* (001) AuHf4S8 surface (space group F-43m), 15.6 Å thin film: WC workfunction 4.67 eV